With rev-vdW-DF2, we obtain for the reaction Mo((CH3)3CN)2(N(CH3)2)2* → Mo((CH3)3CN)2(N(CH3)2)* + N(CH3)2* on Mo(110) precovered with 2.3 (CH3)3CN per nm² (simulation cell of 1.75 nm² in the surface plane) a d(Mo–N) at the transition state for the bond being cleaved of 2.50 Å, a ν_imag of the transition state (magnitude, slab frozen) of 187 1/cm, a Bader charge on the adsorbate in the transition state (net) of -1.01 e and a zero-point energy correction to the forward activation energy of -0.05 eV.